DFT results

Q: What does DFT-LDA give for an isolated sheet of BiSbI6 (uniaxial strain of +1% parallel to the shortest primitive vector)?
A: The ionization potential is 6.17 eV.

Q: What does DFT (PBEsol) give for an isolated sheet of Sn3ZrS8?
A: The ionization potential is 6.62 eV.

Task: estimate the DFT-LDA result for a sheet of GeBi2Te4 (remark: doubtful).
Answer: ionization potential 5.47 eV

Task: estimate the MS2 result for an isolated sheet of GaGeTe.
Answer: ionization potential 5.17 eV

Q: What does r2SCAN meta-GGA give for an isolated sheet of SnO (uniaxial strain of +4.8% parallel to the shortest primitive vector)?
A: The ionization potential is 5.62 eV.

Q: What does PBEsol+SOC give for an isolated sheet of ordered In0.5Ga0.5Te (remark: doubtful)?
A: The ionization potential is 5.06 eV.

Q: What does HSE06@PBE give for an isolated sheet of As2S3?
A: The ionization potential is 6.21 eV.

Q: What does r2SCAN meta-GGA give for a sheet of ScBiSb2Te6 (remark: doubtful)?
A: The ionization potential is 5.63 eV.

Task: estimate the r2SCAN meta-GGA result for an isolated sheet of SnZrS2Se2.
Answer: ionization potential 6.55 eV

Q: What does HSE06 hybrid DFT give for a sheet of BN?
A: The ionization potential is 6.58 eV.

Task: estimate the HSEsol result for an isolated sheet of ordered CrI0.5Br2.5 (remark: doubtful).
Answer: ionization potential 7.26 eV

Task: estimate the PBE+SOC result for an isolated sheet of ZnGeCl6 (constrained to the CdGeCl6 lattice).
Answer: ionization potential 7.61 eV

Task: estimate the HSEsol result for an isolated sheet of CdF2 (uniaxially strained by +3.2% along a shortest lattice vector, transverse dimensions unchanged).
Answer: ionization potential 10.25 eV

Q: What does r2SCAN meta-GGA give for an isolated sheet of GeBiSbSe4 (in-plane ε_xx = ε_yy = -1.2%) (remark: doubtful)?
A: The ionization potential is 5.68 eV.

Q: What does HSE06 hybrid DFT give for a sheet of Sc2SeTe2 (remark: doubtful)?
A: The ionization potential is 5.71 eV.

Q: What does DFT (PBEsol) give for an isolated sheet of MoO3 (in-plane ε_xx = ε_yy = +3%)?
A: The ionization potential is 8.66 eV.

Task: estimate the vdW-DF-cx result for an isolated sheet of ordered PbS0.5Se0.5 (uniaxial strain of +1% parallel to the shortest primitive vector) (remark: doubtful).
Answer: ionization potential 4.43 eV

Q: What does DFT (PBEsol) give for an isolated sheet of ordered MoTe1.5S0.5 (remark: doubtful)?
A: The ionization potential is 4.74 eV.

Task: estimate the DFT (PBE) result for an isolated sheet of Sb2Te3 (in-plane ε_xx = ε_yy = +1.5%).
Answer: ionization potential 5.10 eV

Q: What does r2SCAN meta-GGA give for an isolated sheet of CuCl2 (uniaxial strain of +1.5% in the sheet plane, transverse to the shortest primitive vector) (remark: doubtful)?
A: The ionization potential is 7.07 eV.

Task: estimate the PBE+D3(BJ) result for a sheet of MgI2.
Answer: ionization potential 6.54 eV

Q: What does HSE06 hybrid DFT give for an isolated sheet of Ge2SbScSe5 (in-plane ε_xx = ε_yy = -1%) (remark: doubtful)?
A: The ionization potential is 4.75 eV.

Q: What does HSE06@PBE give for an isolated sheet of ordered Sb2Se1.5S1.5 (remark: doubtful)?
A: The ionization potential is 5.41 eV.

Task: estimate the DFT (PBEsol) result for a sheet of PbO.
Answer: ionization potential 4.68 eV

Q: What does r2SCAN meta-GGA give for an isolated sheet of ordered Hf0.5Zr0.5Se2?
A: The ionization potential is 5.80 eV.

Q: What does DFT-LDA give for an isolated sheet of GeSe (in-plane ε_xx = ε_yy = -3%) (remark: doubtful: the k-points may have missed a band edge, or a crossing of bands)?
A: The ionization potential is 3.92 eV.

Task: estimate the DFT-LDA result for a sheet of PtS2.
Answer: ionization potential 6.26 eV

Task: estimate the WC result for an isolated sheet of BiSb5Te9.
Answer: ionization potential 4.97 eV

Task: estimate the HSE06 hybrid DFT result for an isolated sheet of MoSeS (remark: doubtful).
Answer: ionization potential 5.86 eV

Q: What does revPBE+D3(BJ) give for an isolated sheet of SiS2?
A: The ionization potential is 5.24 eV.

Task: estimate the DFT-LDA result for an isolated sheet of PtZrS4 (uniaxial strain of -2% in the sheet plane, transverse to the shortest primitive vector).
Answer: ionization potential 5.94 eV

Task: estimate the r2SCAN+SOC result for a sheet of SnBi2Te4.
Answer: ionization potential 5.23 eV